Calculated properties

Formula	Symmetry	Case	Theory	PBEsol decomposition energy ΔE_decomp (compound minus competing-phase mixture) [meV atom⁻¹]
In2Sn7	R-3m	compare: mixture	PBEsol against the same mixture	1
V2B2C	R-3m	compare: mixture	PBEsol against the same mixture	81
HgB2S4	I-4	compare: mixture	PBEsol against the same mixture	-17
Ba₆Dy₃GaO₁₂	P2/c, no. 13	compare: mixture	PBEsol against the same mixture	28
AcAuN	C2/m	compare: mixture	PBEsol against the same mixture	118
UOI	P4/nmm, no. 129	compare: mixture	PBEsol against the same mixture	56
LiO3	Imm2	compare: mixture	PBEsol against the same mixture	32
ordered MoTe₁.₅Se₀.₅	R3m, no. 160	compare: mixture	PBEsol against the same mixture	11
AgSbCl	P-3m1, no. 164	compare: mixture	PBEsol against the same mixture	135
LiMgSbO₄	C2/m, no. 12	compare: mixture	PBEsol against the same mixture	37
Ho₄OsZn₃	Im-3m, no. 229	compare: mixture	PBEsol against the same mixture	34
BaCuBi	P6₃/mmc, no. 194	compare: mixture	PBEsol against the same mixture	61